Simulation summary

DFT-r2SCAN predicts that boron on the gallium sublattice at the Ga-core Lomer dislocation in cubic GaAs [F-43m, no. 216] (Burgers vector 1/2⟨110⟩, line along ⟨110⟩, glide plane (001), core structure: 5/7 ring, one defect per 16.0 Å of line) (remark: the crystal between the cell's cores is strongly sheared) has a nearest-neighbor distance of B in bulk, q = 0 of 2.17 Å, a Lowdin charge of B, bulk defect in charge state 0 of -0.37 e and a relaxation volume in the bulk, charge state 0 of -21.4 Å3.